At the HSE06 ΔSCF on r²SCAN+rVV10 geometries level, an F atom (bonded to C; one of 3 alike) of intact adsorbed CF3COOH on bare, unpassivated (-111) surface of the monoclinic polymorph of HfO2 (coverage = 0.76/nm2) (remark: its lab check passed, but had no case like this; at best metastable, as a reacted form is lower; a bond of the surface opens) shows a core-level F 1s binding energy (from the vacuum level of the adsorbate-free surface, calibrated to one measured line) of 692.89 eV.